crystal; system; method; remark; result
a Si dangling bond (backed by two Si and one O) near the interface of SiO2 on Si(001); 1.2 Å into the Si from interface 1, total charge 0, reaction: Si• + NH3 → Si-NH2 + H; r²SCAN; "one path at one site in one model; the released atom ends up bonded, not free; an end point may not be fully relaxed; more than one step, with one saddle converged; not checked against measurements"; barrier for the forward reaction 0.36 eV
unsaturated As bond with As, Ga and In back-bonds, one each, near the interface of Al2O3 on As-terminated In0.5Ga0.5As(001); 1.4 Å into the In0.5Ga0.5As from interface 2, the lower As-terminated (001) face of In0.5Ga0.5As against Al2O3, total charge 0, reaction: among the atoms of As• + HCl, a step that breaks As-H and forms As-H; HSE06; "one path at one site in one model; a more direct path may be much lower; the dangling bond's spin starts on another atom; not checked against measurements"; "barrier for the forward reaction 1.53 eV; activation energy for the reverse reaction, E_a,r 1.59 eV"
O vacancy near the interfaces of HfO2 over SiO2 on Si(001); 2.6 Å into the amorphous SiO2 from interface 1, the upper (001) face of Si against SiO2, total charge 0, reaction: among the atoms of Si-Si + HF, a step that breaks F-H and forms Hf-O, O-Hf, Si-H and Si-F; r²SCAN+rVV10; "one path at one site in one model; a more direct path may be much lower; the reactants have a lower arrangement; not checked against measurements"; barrier for the forward reaction 0.72 eV
Si4O5N2 on (001) silicon; Si dangling bond (backed by three Si, a centre of the Pb family) near the interface, 0.9 Å into the Si from interface 1, total charge 0, reaction: Si• + HF → Si-F + H; RPBE; "one path at one site in one model; a route with other bond changes is lower; the released atom ends up bonded, not free; not checked against measurements"; "barrier for the forward reaction 0.49 eV; activation energy for the reverse reaction, E_a,r 1.15 eV"
germanium dangling bond back-bonded to three germanium atoms near the interface of GeO2 with Ge(001); 0.9 Å into the Ge from interface 1, total charge -1, reaction: Ge-H + H in a bond of the channel → bare Ge + H2; HSE06; "one path at one site in one model; the bonds that change differ from those named; not checked against measurements"; "barrier for the forward reaction 0.55 eV; activation energy for the reverse reaction, E_a,r 1.67 eV; ΔE_rxn -1.11 eV"
near-interface Si dangling bond with one Ge and two Si back-bonds under HfO2/SiO2 on Si-strained Si0.5Ge0.5(001); 0.5 Å into the Si0.5Ge0.5 from interface 1, the upper (001) face of Si0.5Ge0.5 against SiO2, total charge 0, reaction: Si• + H2 → Si-H + H; r²SCAN+rVV10; "one path at one site in one model; the bonds that change differ from those named; the released atom ends up bonded, not free; the same calculation in HSE06 missed its lab check"; "barrier for the forward reaction 1.45 eV; activation energy for the reverse reaction, E_a,r 1.24 eV; ΔE_rxn 0.21 eV"
O vacancy near the interface of SiO2 on the (0001) and (000-1) faces of 4H-SiC; 0.9 Å into the amorphous SiO2 from interface 1, the Si face, (0001), of 4H-SiC against SiO2, total charge +1, reaction: Si-H-Si → Si-Si + H on a nearby anion; HSE06; "one path at one site in one model; not checked against measurements"; barrier for the forward reaction 2.41 eV
N dangling bond with three Ga back bonds close to the interface of Al2O3 on (0001) GaN; 1.1 Å into the GaN from interface 2, the N face, (000-1), of GaN against Al2O3, total charge +1, reaction: among the atoms of N-H + H on an anion, a step that breaks N-H, Al-O, Al-O, Al-O and O-H and forms N-H, Al-O, O-Al, Al-O and O-H; r²SCAN; "one path at one site in one model; a more direct path may be much lower; not checked against measurements"; "barrier for the forward reaction 0.87 eV; activation energy for the reverse reaction, E_a,r 1.14 eV"
regular Si-N bond near the interface of Si3N4 on the polar faces of GaN; 1.1 Å into the amorphous Si3N4 from interface 2, the N face, (000-1), of GaN against Si3N4, total charge 0, reaction: Si-N + HF → Si-F + H-N; RPBE; "one path at one site in one model; the bonds that change differ from those named; may include a change elsewhere in the stack; not checked against measurements"; "barrier for the forward reaction 3.13 eV; activation energy for the reverse reaction, E_a,r 2.86 eV; ΔE_rxn 0.27 eV"
Si2N2O on (001) silicon; Si dangling bond (backed by three Si, a centre of the Pb family) near the interface, 0.8 Å into the Si from interface 1, total charge 0, reaction: Si-H + HF → Si-F + H2; r²SCAN+rVV10; "one path at one site in one model; an end point may not be fully relaxed; not checked against measurements"; "barrier for the forward reaction 0.34 eV; activation energy for the reverse reaction, E_a,r 1.24 eV; ΔE_rxn -0.90 eV"
silicon dangling bond with two Si neighbors and one O neighbor, near the interface between Si(001) and HfO2; 0.4 Å into the Si from interface 1, the upper (001) face of Si against HfO2, total charge 0, reaction: Si• + H2 → Si-H + H; LC-ωPBE; "one path at one site in one model; the released atom ends up bonded, not free; an end point may not be fully relaxed; more than one step, with one saddle converged; the same calculation in HSE06 missed its lab check"; barrier for the forward reaction 0.73 eV
a-HfO2/a-InGaZnO4 interface with a nearby oxygen vacancy; 1.0 Å into the amorphous InGaZnO4 from interface 1, total charge 0, reaction: the O vacancy + H2 → 2 H on its cations; r²SCAN; "one path at one site in one model; an end point may not be fully relaxed; not checked against measurements"; "barrier for the forward reaction 0.95 eV; activation energy for the reverse reaction, E_a,r 0.52 eV; ΔE_rxn 0.43 eV"
regular Si-O bond near the interface of SiO2 on Si0.75Ge0.25(001) strained to Si; 0.8 Å into the amorphous SiO2 from interface 1, total charge 0, reaction: Si-O + H2 → Si-H + H-O; r²SCAN; "one path at one site in one model; not checked against measurements"; "barrier for the forward reaction 3.07 eV; activation energy for the reverse reaction, E_a,r 0.68 eV; ΔE_rxn 2.38 eV"
a-Al2O3/a-InGaZn4O7 interface with a nearby oxygen vacancy; 2.2 Å into the amorphous InGaZn4O7 from interface 1, total charge +1, reaction: H in the O vacancy → the vacancy + H on a nearby anion; HSE06; "one path at one site in one model; not checked against measurements"; "barrier for the forward reaction 1.58 eV; activation energy for the reverse reaction, E_a,r 1.62 eV; ΔE_rxn -0.04 eV"
oxygen vacancy (V_O) close to the interface between amorphous SiO2 and amorphous InGaZnO4 (model 2); 3.4 Å into the amorphous InGaZnO4 from interface 2, total charge 0, reaction: the O vacancy + H2 → 2 H on its cations; r²SCAN+rVV10; "one path at one site in one model; not checked against measurements"; "barrier for the forward reaction 0.56 eV; activation energy for the reverse reaction, E_a,r 0.86 eV; ΔE_rxn -0.29 eV"
undercoordinated Si atom with one dangling bond and one bond each to Ge, O and Si in the vicinity of the interface of SiO2 with strained Si0.5Ge0.5(001) lattice-matched to Si; 0.7 Å into the Si0.5Ge0.5 from interface 2, total charge 0, reaction: Si• + H2O → Si-OH + H; HSE06; "one path at one site in one model; the released atom ends up bonded, not free; not checked against measurements"; "barrier for the forward reaction 0.10 eV; activation energy for the reverse reaction, E_a,r 1.01 eV; ΔE_rxn -0.91 eV"
normal O site near the interface of an amorphous Al2O3 film on amorphous InGa3Zn2O8; 1.2 Å into the amorphous Al2O3 from interface 1, total charge +1, reaction: O-H → H on another O, sought towards the channel's middle; r²SCAN; "one path at one site in one model; the reactants have a lower arrangement; not checked against measurements"; barrier for the forward reaction 0.35 eV
a-HfO2/a-InGa3Zn2O8 interface with a nearby oxygen vacancy; 2.5 Å into the amorphous InGa3Zn2O8 from interface 1, total charge 0, reaction: the O vacancy + H2 → 2 H on its cations; HISS; "one path at one site in one model; not checked against measurements"; "barrier for the forward reaction 1.40 eV; activation energy for the reverse reaction, E_a,r 1.54 eV; ΔE_rxn -0.15 eV"
silicon dangling bond back-bonded to three silicon atoms near the interface of Al2O3 with Si(001); 0.5 Å into the Si from interface 2, the lower (001) face of Si against Al2O3, total charge 0, reaction: Si• + H2O → Si-OH + H; RPBE; "one path at one site in one model; the released atom ends up bonded, not free; the start was held apart, and is no minimum; the path dips below its start; not checked against measurements"; barrier for the forward reaction 0.82 eV
regular Zn-O bonding site near the all-amorphous interface of HfO2 on InGaZn4O7; 0.2 Å into the amorphous HfO2 from interface 1, total charge 0, reaction: among the atoms of Zn-O + HF, a step that breaks Zn-O, Zn-O, Hf-O, Hf-F, Hf-O, Hf-O, Hf-F, Hf-O and O-H and forms Ga-O, Hf-O, Hf-O, Hf-O, Hf-F, Hf-F and O-H; HISS; "one path at one site in one model; a more direct path may be much lower; not checked against measurements"; "barrier for the forward reaction 1.61 eV; activation energy for the reverse reaction, E_a,r 1.35 eV"
regular Ga-O bonding site near the all-amorphous interface of Al2O3 on In3GaZn2O8; 0.4 Å into the amorphous Al2O3 from interface 1, total charge 0, reaction: Ga-O + HF → Ga-F + H-O; HSE06; "one path at one site in one model; an end point may not be fully relaxed; not checked against measurements"; "barrier for the forward reaction 0.20 eV; activation energy for the reverse reaction, E_a,r 0.06 eV; ΔE_rxn 0.14 eV"
an N dangling bond (backed by two Al and one Ga) near the interface of Si3N4 on the polar faces of Al0.25Ga0.75N; 0.8 Å into the Al0.25Ga0.75N from interface 2, the N face, (000-1), of Al0.25Ga0.75N against Si3N4, total charge 0, reaction: N-H + H′2 → N-H′ + HH′; HSE06; "one path at one site in one model; an end point may not be fully relaxed; more than one step, with one saddle converged; not checked against measurements"; barrier for the forward reaction 0.93 eV
normal O site near the interface of an amorphous Al2O3 film on amorphous InGaZnO4; 3.8 Å into the amorphous InGaZnO4 from interface 1, total charge +1, reaction: O-H → H on another O, sought towards the channel's middle; HISS; "one path at one site in one model; the reactants have a lower arrangement; not checked against measurements"; "barrier for the forward reaction 0.57 eV; ΔE_rxn -0.59 eV"
normal O site near the interface of an amorphous HfO2 film on amorphous In3GaZn2O8; 6.6 Å into the amorphous In3GaZn2O8 from interface 2, total charge +1, reaction: O-H → H on another O, sought towards the channel's middle; HISS; "one path at one site in one model; may include a change elsewhere in the stack; not checked against measurements"; "barrier for the forward reaction 1.54 eV; activation energy for the reverse reaction, E_a,r 1.63 eV; ΔE_rxn -0.09 eV"